DFT results

BaCrCuS3 [Cmcm, #63]; DFT-r2SCAN; density: 4.82 g/cm3; ΔE vs. competing phases: 17 meV per atom; cohesive energy: 4.36 eV per atom
AlCl6KPd [P21/m, #11]; r2SCAN+rVV10; E_form: -1.57 eV per atom
LiTl2O2F3 [R-3m]; r2SCAN+rVV10; cell volume per atom: 15.4 A^3/atom
CaO3Se [Pnma, #62]; DFT-PBE; E_form: -1.87 eV per atom
Na4WO5 [C2/m]; DFT-PBE; density: 4.75 g/cm3; cohesive energy: 4.81 eV per atom
AlBe4Pt [F-43m, #216]; DFT-r2SCAN; magnetic moment: 0.00 μB per atom
Br3IMo [P21/m, #11]; r2SCAN+rVV10; calculated band-gap energy: 1.42 eV
C3Na2O7 [P21, #4]; DFT-r2SCAN; cell volume per atom: 14.0 A^3/atom
H5La2 [I41/amd, #141]; DFT-r2SCAN; E_form: -0.72 eV per atom
MgAlPSe [Pmn21]; r2SCANh; cell volume per atom: 23.1 A^3/atom
GeNa2O6Te [R3, #146]; r2SCAN+rVV10; E_form: -1.74 eV per atom
AgO3Ta [I4/mcm, #140]; DFT-r2SCAN; calculated smallest valence-to-conduction band separation at the same k-point: 2.33 eV